Calculated properties

HSE06+D3 predicts that orthorhombic NbBr2I2 (space group Immm, no. 71) has an a of 7.576 Å, a unit-cell edge length b of 8.665 Å and a lattice parameter c of 10.27 Å.